Mo3Pb in Pm-3n was studied in DFT-PBEsol, where its lowest optical phonon at the zone centre (negative if imaginary) equals 72.84 cm⁻¹.
BiIn3P2 in I-4m2 was studied in TM, where its volume equals 29 Å³ per atom.
δ′-NbN in P63/mmc was studied in DFT-PBEsol (remark: without LO-TO splitting), where its highest zone-center phonon frequency equals 661 cm⁻¹.
TiRhCu in I4mm was studied in MACE-MPA-0 (machine-learned potential), where its formation energy equals -0.5 eV per atom.
Within DD-RSH-CAM, Cd3HfMg3O8 in C2/m is found to have a theoretical band gap of 4.0 eV.
AlIrRhTa in I-4m2 was studied in DFT (r2SCAN), where its density of states within about 0.2 eV of the Fermi level equals 0.285 states/eV per atom, its mean Fermi velocity equals 3.736 10⁵ m/s, its Drude plasma energy (mean over directions) equals 3.031 eV, its Drude plasma energy (in the basal plane) equals 2.147 eV, its Drude plasma energy (along c) equals 4.283 eV and its resistivity times mean free path, ρλ (mean over directions) equals 30.59 10⁻¹⁶ Ω m².
CdS3TeZn3 in P3m1 (external pressure of 2 GPa) was studied in AM05, where its theoretical smallest direct gap equals 0.253 eV.
MgGeSe2 in P-3m1 was studied in DFT-PBEsol, where its lowest optical phonon at the zone centre (negative if imaginary) equals 72.08 cm⁻¹.
In the lab, Se2Sn (P-3m1) shows a formation enthalpy of -124.7 kJ/mol, or -0.4308 eV/atom (298 K). Within DFT-PBEsol, Se2Sn in Fd-3m is found to have a formation energy of -0.3 eV per atom.
AsS2Sc in C2/c was studied in DFT (r2SCAN), where its formation energy equals -1.1 eV per atom.
Within DFT (r2SCAN), Ru3V5 in Cmmm is found to have a lattice constant a of 5.949 Å, a lattice constant b of 8.433 Å, a lattice constant c of 4.214 Å, a density of 8.765 g/cm³, a mean distance to the nearest neighbour of 2.569 Å and a mean distance from Ru to its 8 nearest neighbours of 2.583 Å.
HfHgS2 in R-3m was studied in PET-OMAD-S (machine-learned potential), where its formation energy equals -1.1 eV per atom.
Zn2ZrTiO6 in R3 was studied in rigid-ion Morse (force field), where its lowest optical phonon at the zone centre (negative if imaginary) equals 126.2 cm⁻¹.
STeZn2 in P3m1 (uniaxially strained by +1.5% along [0001]) was studied in PET-OMat-S (machine-learned potential), where its volume equals 25 Å³ per atom.
Within DFT-PBEsol, AgNaTe in Cmme is found to have a mean electron effective mass of 0.39 electron masses.
AsMoP in C2/m was studied in SOGGA, where its volume equals 15 Å³ per atom.
Within HSEsol, AlGa5N6 in P31m is found to have a theoretical band gap of 3.6 eV.
Within PET-OMAD-S (machine-learned potential), Ca4La4IrRu in I4/mmm is found to have an elastic Debye temperature of 170.6 K.
Au3RbSi in R3m ((11-20) biaxial strain, ε∥ = +1.5%, ε⊥ = 0) was studied in N12 (remark: doubtful: the gap is so narrow that the bands may be crossed or inverted), where its theoretical band gap equals 0.0 eV.
Within GAM, B6PAs3Sb2 in P3m1 is found to have a mean electron effective mass of 0.40 electron masses.
HfZn in P4/nmm was studied in DFT (r2SCAN), where its volume equals 18 Å³ per atom.
Within DFT (r2SCAN), BrCdF2K in P4/mmm is found to have a volume of 22 Å³ per atom.
Within rVV10, GeSb2Sc2Te7 in P-3m1 is found to have a volume of 32 Å³ per atom.
LiMgTe2 in Amm2 was studied in DFT-PBEsol, where its density of states within about 0.2 eV of the Fermi level equals 0.432 states/eV per atom, its mean Fermi velocity equals 6.415 10⁵ m/s, its Drude plasma energy (mean over directions) equals 4.326 eV and its resistivity times mean free path, ρλ (mean over directions) equals 18.24 10⁻¹⁶ Ω m².